Calculated properties

Task: estimate the r2SCAN+rVV10 result for trigonal AlPO₄(101̄0) grown on monoclinic HfZrO₄(102̄) [ferroelectric hafnia (210)].
Answer: work of interfacial separation 1.34 J/m^2, d_min (film–substrate) 1.70 Å and interfacial dipole energy 1.19 eV

Q: What does r2SCAN+rVV10 with HSE06 band edges give for cubic Y₃Al₅O₁₂(110)/cubic CdS(110)?
A: The valence band discontinuity ΔEv (positive if higher in the film) is -1.62 eV and the conduction band discontinuity ΔEc (positive if higher in the film) is 2.52 eV.

Task: estimate the r2SCAN+rVV10 with HSE06 band edges result for Pm-3m CuAu3(100) on Pm-3m SrTiO3(100) (remark: this method failed a lab check: a barrier's change between two metals on one substrate).
Answer: Schottky barrier height for electrons 0.224 eV and Schottky barrier height for holes 3.11 eV

Task: estimate the r2SCAN+rVV10 with HSE06 band edges result for the Pb(111)/1L-PdSe₂ contact (remark: this method failed a lab check: a barrier's change between two contacts, against spectra).
Answer: Schottky barrier height for electrons 0.681 eV and Schottky barrier height for holes 1.56 eV